Simulation summary

PBEsol run on monoclinic Zn4Cd2PtPdSc4 (Cm, no. 8) finished: ΔE_mix vs. Amm2 Sc2PtCdZn2 and Amm2 Sc2PdCdZn2 = 0.151 meV per atom